First-principles data

Compound	Space group	System	Theory	Remark	Result
HgZn2S3	R3m	-	DFT-LDA	without LO-TO splitting	top optical phonon 349 cm-1
Zn2Y	Fd-3m	-	mBEEF	-	volume 19.1 Å³/atom
BaSrLi	I4mm	-	HSE06 hybrid DFT	doubtful	mean Fermi velocity 3.485 10⁵ m/s
BiInSe2	R3m	-	SevenNet-l3i5 (machine-learned potential)	-	energy of formation -0.35 eV/atom
Ge2Si3C3	P3m1	sheared by +4.5% between the [11-20] and [1-100] axes	r2SCAN meta-GGA	without LO-TO splitting	top optical phonon 812 cm-1
Mg8SeSTe6	Pm	-	HSE06 hybrid DFT	-	volume 31.2 Å³/atom
InGa2AlAs4	I-42m	-	r2SCAN meta-GGA	-	lowest optical phonon at the zone centre (negative if imaginary) 73.39 cm⁻¹
Ta2PtAl3	R-3m	-	DFT (PBEsol)	-	phonon-limited resistivity at 300 K 19.6 μΩ cm